* galena (lead monosulfide), (1 1 0) facet, 14.6 Å thick: r2SCAN+rVV10 electron affinity 4.12 eV [measured: PbS (Fm-3m): electron affinity 4.6 eV (300 K)]
* 2H-SiC (P63mc), (10-10) surface, 13.4 Å film, hydrogen-capped: PBE calculated smallest direct gap 2.918 eV [measured: bulk SiC (3C, F-43m): smallest direct gap 6.0 eV (298 K)]
* Al$_4$Sb$_3$P (#215), neutral interstitial antimony, 32-atom simulation cell: LDA (remark: doubtful) net spin moment of the cell 0.247 μB, largest spin moment on one atom 0.031 μB
* NiAuSn$_8$ (#21), (0 1 0) facet, 17.1 Å thick: r²SCAN work function 4.16 eV